DFT results

crystal	system	functional	remark	in-plane optical dielectric constant (perpendicular to c)	ε∞ parallel to c
wurtzite AlN doped with 25% Fe on the cation sites	zero external stress, random alloy modelled by one Al36Fe12N48 SQS	DFT-HSE06	the same calculation in r2SCAN+rVV10 missed its lab check; an electronic state is unsure	4.90	5.16
wurtzite Zn0.67Mg0.33O with Si on 4.17% of the cation sites and compensating vacancies on 4.17% of the cation sites	stress-free, one quasi-random Zn28Mg16Si2O48 cell	DFT-PBEsol	the same calculation in r2SCAN+rVV10 missed its lab check	3.91	3.98
wurtzite ZnO doped with 8.33% Cd on the cation sites	film orientation (0001), -1% biaxial strain, Zn44Cd4O48 simulation cell, one quasi-random structure	DFT-r2SCAN	the same calculation in r2SCAN+rVV10 missed its lab check	4.51	4.62
(Ca, Sn)-codoped w-AlN with Ca on 25% and Sn on 25% of cation sites	zero external stress, random alloy modelled by one Al24Ca12Sn12N48 SQS	DFT-PBEsol	the same calculation in r2SCAN+rVV10 missed its lab check; the gap is narrow, which makes responses unsure	5.94	6.27
(Ca, Sn)-codoped w-GaN with Ca on 4.17% and Sn on 4.17% of cation sites	zero external stress, random alloy modelled by one Ga44Ca2Sn2N48 SQS	DFT-r2SCAN	the same calculation in r2SCAN+rVV10 missed its lab check	5.52	5.68
Ge-doped wurtzite Zn0.67Mg0.33O with Ge on 4.17% of cation sites and charge-compensating vacancies on 4.17% of cation sites	zero external stress, random alloy modelled by one Zn28Mg16Ge2O48 SQS	DFT (LDA)	the same calculation in r2SCAN+rVV10 missed its lab check	3.93	4.00
wurtzite AlN with Mg and Zr substituting for 25% and 25% of all cations, respectively, and confined to every second (0001) plane	relaxed lattice, Al24Mg12Zr12N48 simulation cell	DFT-HSE06	the same calculation in r2SCAN+rVV10 missed its lab check	5.08	5.23